DFT results

r²SCAN+U gives NbNi2O5 (P2) a ΔH_f of -1.92 eV/atom.

r²SCAN gives Al2FeTa (C2/m) a ΔH_f of -0.27 eV/atom.